Simulation summary

We ran LAK on monoclinic CsHgBrICl (space group P2_1/m) and found that its hole conductivity effective mass (directional harmonic mean) is 1.522 m_e. We ran r2SCAN on orthorhombic Cd2BeSeTe2 (space group Imm2) and found that its hole conductivity effective mass (directional harmonic mean) is 0.256 m_e, its shear modulus (VRH average) is 18.83 GPa, its aggregate Young's modulus Y (VRH) is 50.17 GPa, its ν_VRH is 0.332 and its speed of sound (longitudinal, polycrystalline) is 3.689 km/s. When trigonal LaZrBiO6 (lanthanum zirconium bismuth oxide) (space group P312) is calculated with LDA (remark: doubtful), the hole conductivity effective mass (directional harmonic mean) is 3.099 m_e. When MgCdZnSeS2 (space group C2) is calculated with r2SCAN-L, the hole conductivity effective mass (directional harmonic mean) is 0.505 m_e. We ran PBEsol+U on rhombohedral NaScTiPbO6 (space group R3) (remark: doubtful) and found that its hole conductivity effective mass (directional harmonic mean) is 1.862 m_e. We ran optB88-vdW on Pb4SnSe3Te2 (space group R3m) and found that its hole conductivity effective mass (directional harmonic mean) is 0.126 m_e. When monoclinic PtTeCl2 (space group P2_1/m) is calculated with rev-vdW-DF2 (remark: doubtful: it relaxed to a cell whose proportions differ from the given one's by over 8%), the hole conductivity effective mass (directional harmonic mean) is 1.619 m_e. When B5P2As2Sb (space group R3m) is calculated with LDA, the hole conductivity effective mass (directional harmonic mean) is 0.306 m_e.